First-principles data

- TiN (100), bare, reaction SiMe2(C2H4CF3)(NMe2) → SiMe2(C2H4CF3)* + NMe2* (SiMe2(C2H4CF3)(NMe2) = (dimethylamino)dimethyl(3,3,3-trifluoropropyl)silane), 1.16 nm² cell: rev-vdW-DF2//r2SCAN+rVV10 (remark: r2SCAN+rVV10 missed its lab check on barriers) activation energy E_a referenced to the adsorbed state 1.22 eV, ΔE‡ relative to the separated reactants 0.12 eV
- aminated m-HfO2(001) with 3.8 bridging NH2/nm² and 3.8 bridging OH/nm², reaction N-H* + MoO2Cl2 → N-MoO2Cl* + HCl, 1.06 nm² cell: r2SCAN+rVV10 (remark: this method missed its lab check on barriers; a higher saddle may lie on the way; the slab has a lower form) activation energy E_a referenced to the adsorbed state 1.07 eV, ΔE‡ relative to the separated reactants -0.85 eV